crystal & case & functional & remark & result \\
\hline
free-standing 1T-HfS2 monolayer with I at the S site & - & HSE06 hybrid DFT & such sites, shapes and spins missed their lab check & net spin magnetic moment (q = +1) 0.0 μB; nearest-neighbour I–Hf distance in charge state +1 3.04 angstrom; Bader charge of the I atom in charge state +1 -0.55 e \\
a Si dangling bond (backed by three O) with P in place of the Si near the interface of nitrided SiO2 on Si(001) & 5.9 Å into the amorphous SiO2 from interface 1 & HSE06 hybrid DFT & one site in one model & spin-only total magnetic moment of the supercell, charge state 0 0.00 μB; shortest bond length of the P atom, to O, charge state 0 1.629 angstrom; intrinsic atomic orbital charge, P atom, q = 0 1.29 e \\
As dangling bond (backed by one Al, one Ga and one In) with added F near the interface of Al2O3 on As-terminated In0.5Ga0.5As(001) & 0.8 Å into the In0.5Ga0.5As from interface 2, the lower As-terminated (001) face of In0.5Ga0.5As against Al2O3 & HSE06 hybrid DFT & one site in one model; the passivant doesn't stay bonded at the defect; the defect moves or rebonds away from this site & spin-only total magnetic moment of the supercell, charge state -1 1 μB; shortest bond length of the F atom, to Al, charge state -1 1.738 angstrom; intrinsic atomic orbital charge, F atom, q = -1 -0.59 e; largest atomic Hirshfeld spin population, on As, charge state -1 0.68 μB \\
O vacancy near the interface of HfO2/SiO2 on Si(001) & 0.1 Å into the amorphous SiO2 from interface 1, the upper (001) face of Si against SiO2, at a site bonded to 2 Si & HSE06 hybrid DFT & one site in one model & spin-only total magnetic moment of the supercell, charge state -1 1 μB; closest Si–Si distance across the vacancy at charge -1 4.10 angstrom; largest atomic Hirshfeld spin population, on Si, charge state -1 0.45 μB \\
O vacancy with added H near the amorphous HfO2/amorphous InGaZn4O7 interface & 2.7 Å into the amorphous InGaZn4O7 from interface 1 & HSE06 hybrid DFT & one site in one model; the passivant doesn't stay bonded at the defect & spin-only total magnetic moment of the supercell, charge state +3 0.00 μB; shortest bond length of the H atom, to O, charge state +3 0.965 angstrom; intrinsic atomic orbital charge, H atom, q = +3 0.38 e \\
interstitial H defect in the near-interface region of a HfO2/SiO2/Si0.75Ge0.25(001) stack with the Si0.75Ge0.25 strained to match Si & 0.5 Å into the Si0.75Ge0.25 from interface 4, the lower (001) face of Si0.75Ge0.25 against SiO2, bonded to 1 Si at charge +1, bonded to 1 Si at charge -1 & HSE06 hybrid DFT & one site in one model & spin-only total magnetic moment of the supercell, charge state -1 0.00 μB; shortest bond length of the H atom, to Si, charge state -1 1.547 angstrom; intrinsic atomic orbital charge, H atom, q = -1 -0.23 e \\
Zr_Mo–V_Te complex in free-standing monolayer 2H-MoTe2 & - & HSE06 hybrid DFT & the spin is unsure; may be a broken-symmetry spin state; such sites, shapes and spins missed their lab check & net spin magnetic moment (q = 0) 2 μB \\
Ti on an outer site of S in free-standing monolayer TiS3 & - & HSE06 hybrid DFT & may be a broken-symmetry spin state; such sites, shapes and spins missed their lab check & net spin magnetic moment (q = +1) 1 μB; net spin magnetic moment (q = -1) 1 μB \\
interstitial H near the interface of Si3N4 on Si(001) & 0.5 Å into the Si from interface 1, bonded to 1 N at charge +1, bonded to 2 Si at charge -1 & HSE06 hybrid DFT & one site in one model & spin-only total magnetic moment of the supercell, charge state +1 0.00 μB; shortest bond length of the H atom, to N, charge state +1 1.017 angstrom; intrinsic atomic orbital charge, H atom, q = +1 0.29 e \\
P-for-Si substitution at an undercoordinated Si site (three Si–N back bonds, one dangling bond) near the interface in SiO2-capped Si3N4 & 2.0 Å into the amorphous Si3N4 from interface 1 & HSE06 hybrid DFT & one site in one model & spin-only total magnetic moment of the supercell, charge state 0 0.00 μB; shortest bond length of the P atom, to N, charge state 0 1.703 angstrom; intrinsic atomic orbital charge, P atom, q = 0 0.99 e \\
vacant O site near the junction of GeO2 with the (001) surface of Ge & 3.5 Å into the amorphous GeO2 from interface 2, at a site bonded to 2 Ge & HSE06 hybrid DFT & one site in one model & spin-only total magnetic moment of the supercell, charge state 0 0.00 μB; closest Ge–Ge distance across the vacancy at charge 0 2.77 angstrom \\
Cr on B's site in free-standing monolayer h-BN & - & HSE06 hybrid DFT & such sites, shapes and spins missed their lab check & net spin magnetic moment (q = -1) 4 μB; nearest-neighbour Cr–N distance in charge state -1 1.89 angstrom; Bader charge of the Cr atom in charge state -1 1.21 e \\